Computed values

Calculations on the (0001) surface of VCo2Ni (R-3m) (12.0 Å film) with r2SCAN meta-GGA (remark: doubtful) yield a work function Φ of 5.06 eV.
With HISS, we obtain for the (0 0 1) BaCa surface (P4/nmm, tetragonal) (9.0 Å thick) a work function Φ of 2.21 eV.
With DFT (PBEsol), we obtain for the (110) surface of LaY2In3 (P4/mmm) (5.3 Å film) a work function Φ of 3.27 eV.
With HSE06 hybrid DFT, we obtain for the (1 0 0) Sc$_{5}$Co surface (C2/m, monoclinic) (15.2 Å thick) a work function Φ of 3.17 eV.
Calculations on the (11$\bar{2}$0) ZrAuGa surface (P$\bar{6}$m2, hexagonal) (8.7 Å thick) with optB88-vdW yield a work function Φ of 4.65 eV.
Calculations on the (001) surface of ZrPtPd2 (Cmcm) (6.9 Å film) with r2SCAN meta-GGA yield a work function Φ of 4.87 eV.
With v2-sregTM, we obtain for the (10$\bar{1}$1) Co$_{2}$Sb$_{3}$ surface (R$\bar{3}$c, rhombohedral) (7.9 Å thick) a work function Φ of 4.65 eV.
With GAM, we obtain for the (11$\bar{2}$0) Ti$_{4}$AlC$_{2}$S surface (P$\bar{6}$m2, hexagonal) (7.8 Å thick) a work function Φ of 3.41 eV.
Calculations on the (0 0 1) Ti$_{5}$WRu$_{6}$ surface (Immm, orthorhombic) (19.4 Å thick) with HSE06 hybrid DFT yield a work function Φ of 4.68 eV.
With DFT (PBEsol), we obtain for the (1 0 0) Pd$_{7}$AlGe$_{2}$ surface (I4/mmm, tetragonal) (6.0 Å thick) a work function Φ of 4.78 eV.
With HSE06 hybrid DFT, we obtain for the (010) surface of Ba6PtAs2 (C2/m) (9.2 Å film) a work function Φ of 2.17 eV.
Calculations on the (1 0 1) Mg$_{2}$Au$_{3}$Bi surface (P4/mmm, tetragonal) (15.8 Å thick) with r2SCAN+SOC yield a work function Φ of 3.87 eV.
Calculations on a (010) slab of In$_{5}$Ge (thickness ≈ 8 Å) with DFT (PBEsol) yield a work function Φ of 3.96 eV.
Calculations on the (1 0 0) U$_{2}$Pd$_{2}$Sn surface (P4/mbm, tetragonal) (3.7 Å thick) with DFT (PBEsol) yield a work function Φ of 3.72 eV.
With r2SCAN meta-GGA, we obtain for the (10$\bar{1}$1) ScPd$_{3}$Au$_{3}$ surface (R$\bar{3}$, rhombohedral) (11.8 Å thick) a work function Φ of 4.67 eV.
Calculations on the (1 1 0) ZrTi$_{2}$Fe$_{3}$ surface (P4/mmm, tetragonal) (6.3 Å thick) with r2SCAN meta-GGA (remark: doubtful) yield a work function Φ of 4.33 eV.
Calculations on the (0 1 0) Fe$_{5}$As surface (Cmmm, orthorhombic) (5.9 Å thick) with r2SCAN meta-GGA (remark: doubtful) yield a work function Φ of 4.77 eV.
With HISS, we obtain for the (1 0 0) LaIr$_{2}$GeSi surface (I4mm, tetragonal) (12.4 Å thick) a work function Φ of 4.35 eV.
With r2SCAN meta-GGA, we obtain for the (10-10) surface of Y2Fe3Si (P63/mmc) (4.4 Å film) a work function Φ of 2.90 eV.
With HSE06 hybrid DFT, we obtain for the (110) surface of Ca4ZnAl (P4/mmm) (13.0 Å film) a work function Φ of 3.06 eV.
Calculations on the (1 1 0) MgTaPt$_{2}$ surface (P4/mmm, tetragonal) (10.1 Å thick) with HISS+SOC yield a work function Φ of 4.57 eV.
With r2SCAN meta-GGA, we obtain for a (001) slab of Ta$_{4}$NbC$_{5}$ (≈9 Å thick, Ta → Ti substitution at the outermost Ta sites) a work function Φ of 3.85 eV.
Calculations on the (0 1 0) Sc$_{2}$CoSi$_{2}$ surface (C2/m, monoclinic) (5.9 Å thick) with DFT-LDA yield a work function Φ of 3.82 eV.
Calculations on the (11$\bar{2}$0) BaNiGa$_{2}$ surface (R$\bar{3}$m, rhombohedral) (10.4 Å thick) with r2SCAN+SOC yield a work function Φ of 2.96 eV.
Calculations on the (11-20) surface of Mo2Ru3Ni (P-6m2) (5.4 Å film) with DFT-LDA yield a work function Φ of 4.24 eV.
Calculations on the (1 0 0) Sc$_{5}$SiS$_{5}$ surface (C2/m, monoclinic) (11.0 Å thick) with r2SCAN meta-GGA yield a work function Φ of 3.70 eV.
With HSE12s+SOC, we obtain for the (1 1 0) TaWGe$_{2}$Si$_{2}$ surface (P4/mmm, tetragonal) (6.9 Å thick) a work function Φ of 4.32 eV.
Calculations on the (0 1 0) ZrPd$_{2}$Si$_{2}$ surface (Cmc2$_{1}$, orthorhombic) (5.6 Å thick) with GAM yield a work function Φ of 4.04 eV.
Calculations on the (001) surface of Ni2GeSi (P21/m) (17.0 Å film) with DFT-LDA yield a work function Φ of 4.42 eV.
With r2SCAN meta-GGA, we obtain for the (0 0 1) YNi$_{2}$Zn$_{4}$ surface (P4$_{2}$/mnm, tetragonal) (8.0 Å thick) a work function Φ of 4.24 eV.
Calculations on the (0 0 1) Pd$_{4}$Te surface (P$\bar{4}$2$_{1}$c, tetragonal) (8.6 Å thick) with r2SCAN+SOC yield a work function Φ of 4.69 eV.
With HSEsol, we obtain for the (1 0 0) MgMnP surface (P4/nmm, tetragonal) (7.4 Å thick) a work function Φ of 4.19 eV.